Computed values

With DD-PBE0 on HSE06 geometries, we obtain for a lead-for-hafnium substitution (Pb$_\text{Hf}$) in monoclinic HfO$_{2}$ (charge -1, spin 1/2, about C1 symmetry, nucleus: O with 3 Hf at 2.12 to 2.21 Å and 1 Pb at 2.40 Å, 2.4 Å from the atom with the most spin) (remark: this charge is never the stable one) a ¹⁷O isotropic hyperfine coupling constant of -31.9 MHz, an electron–nuclear dipolar coupling constant T for ¹⁷O (A∥ = A$_{iso}$ + 2T) of -10.2 MHz, a ¹⁷O C$_{Q}$ of -0.67 MHz and an integrated spin magnetization in the atom's Voronoi volume of 0.068 electrons. Calculations on a platinum-for-titanium substitution (Pt$_\text{Ti}$) in rutile TiO$_{2}$ (P4$_{2}$/mnm, No. 136) (charge +2, spin 1, about C1 symmetry, nucleus: O with 3 Ti at 1.91 to 2.00 Å, 2.77 Å from the atom with the most spin, mean of 2 alike) with r²SCAN on HSE06 geometries (remark: in a test radical the isotropic part was over 25% off the all-electron value) yield a ¹⁷O isotropic hyperfine coupling constant of -1.51 MHz and an electron–nuclear dipolar coupling constant T for ¹⁷O (A∥ = A$_{iso}$ + 2T) of -1.67 MHz.